Simulation summary

HSE06 hybrid DFT gives Rb4KTl3Cl8 (R-3m) a computed Eg of 4.8 eV. HSE06 hybrid DFT predicts that Ba2TaVS6 (C2/m) has a computed Eg of 1.3 eV. HSE06 hybrid DFT predicts that Ca₃Ge₃Mo₂O₁₂ (Ia3̄d) has a computed Eg of 2.7 eV. r²SCAN+rVV10 predicts that NaAg₂Cl₄ (Imma) has a computed Eg of 0.0 eV. HSE06 hybrid DFT predicts that Ca₃Co₂Si₄O₁₄ (Cm) has a computed Eg of 3.3 eV. HSE06 hybrid DFT predicts that C₁₉H₁₄N₂O₄ (P1̄) has a computed Eg of 2.2 eV. r2SCAN meta-GGA gives Zn₂Ti₃O₈ (R3̄m) a computed Eg of 2.4 eV. HSE06 hybrid DFT predicts that K₇Cu₃O₈ (P1̄) has a computed Eg of 2.6 eV. r²SCAN+U predicts that SrLa₃Mn₄O₁₂ (Im3̄m) has a computed Eg of 0.0 eV. HSE06 hybrid DFT gives AgInCl₅ (C2/c) a computed Eg of 1.6 eV. HSE06 hybrid DFT gives Y₄BCl₅ (C2/m) a computed Eg of 0.0 eV. HSE06 hybrid DFT predicts that C₁₆H₂₀AuN₄NaO₄S₆ (P1̄) has a computed Eg of 2.2 eV.